First-principles data

r2SCAN+rVV10 predicts that the reaction Hf(MeCp)2Me(OMe) → Hf(MeCp)2(OMe)* + Me* (Hf(MeCp)2Me(OMe) = methoxo(methyl)bis(methylcyclopentadienyl)hafnium) at a full inhibitor layer of pyridine (bound by pyridine → C5H4N* + ½ H2; 4.7 per nm²), less one molecule per cell, on clean W(110) (1.48 nm² cell) has a reacting Hf-C distance at the transition state of 3.01 Å and a reacting C-W distance at the transition state of 2.49 Å.